Calculated properties

(111) surface of CdF2, reaction Cd* + F* + HCOOH(g) → Cd(HCOO)* + HF(g) at a top Cd atom (originally bonded to 7 F), surface unit cell of 1.50 nm² by RPBE//r2SCAN+rVV10 (remark: not checked against measurements; a state may be metastable) → reaction energy ΔE for taking up the ligand 0.19 eV
fluorinated monoclinic HfO2(-111) surface at a F coverage of 18.3 nm⁻², reaction Hf(HCOO)2* + F* + HCOOH(g) → Hf(HCOO)3* + HF(g) at a top Hf atom (originally bonded to 6 F; already out on the surface, 6.3 Å from its lattice site), rebuilt surface structure, A_cell = 1.31 nm² by r2SCAN+rVV10 (remark: not checked against measurements; includes a rearrangement of the surface; the surface has many rebuilt forms, and lower ones may exist; the surface is metastable, as it has a lower form) → reaction energy ΔE for taking up the ligand 0.02 eV